- monoclinic Au1 Bi3 Pd6 (space group C2/m): DFT (r2SCAN) ⟨q_Bader⟩(Pd) -0.24 e, ⟨q_Bader⟩(Au) -0.33 e, ⟨q_Bader⟩(Bi) 0.60 e
- Mg14NiBi (space group P-6m2): DFT (r2SCAN) Ni-site Vzz 0.80 ×10²¹ V/m², asymmetry parameter of the electric field gradient at Ni 0.00, magnitude of the Ni quadrupole coupling constant 3.14 MHz, highest pure quadrupole resonance frequency of nickel 1.57 MHz, Bi-site Vzz 12.3 ×10²¹ V/m², asymmetry parameter of the electric field gradient at Bi 0.00